Formula  System  Theory  Remark  Thermodynamic charge-state transition energy (+3/+2) measured from the valence band top of amorphous La₂O₃ [eV]
O vacancy decorated with 2 H atoms near the amorphous La₂O₃/amorphous SiO₂ interface  1.8 Å into the amorphous La2O3 from interface 1  TASK  one site in one model; a metastable level in HSE06; the passivant doesn't stay bonded at the defect; includes a wider rearrangement of the stack; its depth differs with its charge; the same calculation in HSE06 missed its lab check  0.82